We ran transition-state theory on RPBE with r²SCAN+rVV10's prefactor on a single Mn adatom on Cu(110) (remark: the same calculation in r2SCAN+rVV10 missed its lab check on barriers) and found that its rate per path of hopping in the second easiest direction (25 °C) is 9.6e-05 s⁻¹, its rate per path of hopping in the second easiest direction (100 °C) is 0.21 s⁻¹, its rate per path of hopping in the second easiest direction (250 °C) is 1300 s⁻¹ and its rate per path of hopping in the second easiest direction (400 °C) is 170000 s⁻¹.

We ran transition-state theory on r²SCAN+rVV10 with PBEsol's prefactor on an individual H atom on the (211) surface of W (remark: this method missed its lab check on barriers; the slab's magnetism may be an artefact) and found that its rate per path of hopping in the second easiest direction (25 °C) is 0.12 s⁻¹, its rate per path of hopping in the second easiest direction (100 °C) is 78 s⁻¹, its rate per path of hopping in the second easiest direction (250 °C) is 130000 s⁻¹ and its rate per path of hopping in the second easiest direction (400 °C) is 8.1e+06 s⁻¹.